Na2Si2O5 (Pbcn) was studied in HSE06, where its theoretical E$_{g}$^dir equals 6.45 eV and its theoretical band gap including spin-orbit coupling equals 6.32 eV.
ScCoSi$_{2}$ (Immm) was studied in r2SCAN, where its ε$_{2}$^inter(0.5 eV) equals 39, its ε$_{2}$^inter(0.75 eV) equals 31, its ε$_{2}$^inter(1 eV) equals 31, its ε$_{2}$^inter(1.25 eV) equals 23, its ε$_{2}$^inter(1.5 eV) equals 18 and its ε$_{2}$^inter(2 eV) equals 15.